Simulation summary

- Cs2RbK2CuSb2 (space group R-3m): r2SCAN+rVV10 shifted to the HSE06 gap calculated absorption threshold measured from the band-gap energy 0.34 eV, direct-transition absorption onset at α = 10 × 10⁴ cm⁻¹ 2.35 eV, direct absorption coefficient at 589 nm 0.92 per μm, ideal solar cell efficiency η (thickness L = 0.5 μm, direct absorption) 16.9 %
- TlGaTeO6 (space group P-31c): r2SCAN shifted to the HSE06 gap n(0) 2.10, optical dielectric constant 4.39, n(589 nm) 2.20, optical anisotropy Δn in the long-wavelength limit 0.006, Δn at 589 nm 0.042, direct-transition absorption onset at α = 1 × 10⁴ cm⁻¹ 2.40 eV
- AgAu$_{10}$Ga$_{2}$ (space group No. 69): DFT-r2SCAN formation energy 0.0 eV/atom
- HfSnF$_{6}$ (space group No. 12): DFT-r2SCAN electron effective mass for density of states calculations 1.7 m0, conduction band effective density of states N$_{c}$ at 300 K 5.4e+19 per cm³, energy separation between the two lowest conduction bands 0.35 eV, hole effective mass m$_{p}$* 0.91 m0, effective hole mass for density of states calculations 1.8 m0, N$_{v}$ at 300 K 6.3e+19 per cm³